crystal & symmetry & theory & result \\
\hline
Ba2Zn2SiN4 & C2/c & r2SCAN & crystallographic density D_x 5.94 g/cc; atomization energy per atom 4.19 eV atom⁻¹ \\
Ni2GaAlS5 & P6_3mc & r2SCAN+rVV10 & ΔH_f -0.8 eV atom⁻¹ \\
FeGa2Al & P-42_1m & r2SCAN & crystallographic density D_x 5.98 g/cc; formation energy ΔE_cp relative to the most competing phases -5 meV per atom; atomization energy per atom 3.63 eV atom⁻¹ \\
AgZn2F6 & P42/mnm & HSE06 & theoretical band gap 2.5 eV \\